Computed values

1. AgTbTe2 [No. 113]: r²SCAN+rVV10 and r²SCAN (remark: signs depend on the cell's orientation) piezoelectric stress coefficient e14 -0.11 C/m2, piezoelectric stress coefficient e36 -0.63 C/m2
2. Ga2Cu2TeSe3 [No. 5], holes: r²SCAN + SOC (remark: The undoped crystal's own electrons and holes change the coefficient by 10 μV/K or more up to 10¹⁸ per cm³ at 600 K and up to 10¹⁹ at 900 K, and the second set's often at heavier doping and lower temperature too. Those values, of which some even have their sign reversed, hang on the gap, and on giving electrons and holes the same relaxation time. r2SCAN usually makes a gap too narrow. HSE06 gives these bands a gap of 1.22 eV) maximum S²σ/τ at 300 K for abs(S) ≥ 100 μV/K 7.4 ×10¹⁰ W/(m K² s)
3. Ba2SeS [Pmmn]: r²SCAN+rVV10 (remark: without LO-TO splitting) top zone-centre optical mode 194 cm^-1
4. Tl3Na3GeI8 [No. 166]: r²SCAN+rVV10 (remark: without LO-TO splitting) top zone-centre optical mode 151 cm^-1
5. Sn2ZnBeAs4 [No. 121], holes: r²SCAN + SOC (remark: The undoped crystal's own electrons and holes change the coefficient by 10 μV/K or more up to 10¹⁸ per cm³ at 600 K and up to 10¹⁹ at 900 K, and the second set's often at heavier doping and lower temperature too. Those values, of which some even have their sign reversed, hang on the gap, and on giving electrons and holes the same relaxation time. r2SCAN usually makes a gap too narrow. HSE06 gives these bands a gap of 0.73 eV) thermoelectric power (TEP) at 600 K with doping of 1e+18 per cubic centimetre 307 μV K⁻¹, thermoelectric power (TEP) at 600 K with doping of 1e+19 per cubic centimetre 317 μV K⁻¹, thermoelectric power (TEP) at 600 K with doping of 1e+20 per cubic centimetre 171 μV K⁻¹, thermoelectric power (TEP) at 600 K with doping of 1e+21 per cubic centimetre 75 μV K⁻¹
6. AlAg2BO4 [No. 82]: r2SCAN energy above the convex hull 71 meV/atom, atomisation energy per atom 5.22 eV per atom, mass per unit volume 6.07 g/cm^3
7. K3(HF)2(HSO4)(SO4) [C2]: r2SCAN highest polar LO phonon frequency 2913 cm^-1
8. CdCN2 (cadmium carbodiimide) [No. 166]: r2SCAN phonon contribution to the Helmholtz free energy (T = 50 K) 97 meV/atom, phonon contribution to the Helmholtz free energy (T = 100 K) 94 meV/atom, phonon contribution to the Helmholtz free energy (T = 200 K) 83 meV/atom, phonon contribution to the Helmholtz free energy (T = 298 K) 65 meV/atom, phonon contribution to the Helmholtz free energy (T = 600 K) -24 meV/atom, phonon contribution to the Helmholtz free energy (T = 1000 K) -192 meV/atom